Computed values

With MACE-MPA-0 (machine-learned potential), we obtain for Sc2VC2 (space group C2/c) (remark: without LO-TO splitting) a maximum zone-center phonon frequency (no LO-TO splitting) of 652 1/cm.
With GGA-PBEsol, we obtain for Ru2W (space group #141) (remark: without LO-TO splitting) a maximum zone-center phonon frequency (no LO-TO splitting) of 233 1/cm.
With GGA-PBEsol, we obtain for La6NO5 (space group #12) (remark: without LO-TO splitting) a maximum zone-center phonon frequency (no LO-TO splitting) of 362 1/cm.
Calculations on AuCaGeY (space group #216) with GGA-PBEsol (remark: without LO-TO splitting) yield a maximum zone-center phonon frequency (no LO-TO splitting) of 198 1/cm.
Calculations on Fe10Si (space group #12) with MACE-MPA-0 (machine-learned potential) (remark: without LO-TO splitting) yield a maximum zone-center phonon frequency (no LO-TO splitting) of 303 1/cm.
Calculations on GeMgV (space group #129) with MACE-MPA-0 (machine-learned potential) (remark: without LO-TO splitting) yield a maximum zone-center phonon frequency (no LO-TO splitting) of 240 1/cm.
With rVV10, we obtain for S5Ta (space group #11) (remark: without LO-TO splitting) a maximum zone-center phonon frequency (no LO-TO splitting) of 494 1/cm.
Calculations on GaHf2Mn3 (space group #194) with SevenNet-l3i5 (machine-learned potential) (remark: without LO-TO splitting) yield a maximum zone-center phonon frequency (no LO-TO splitting) of 265 1/cm.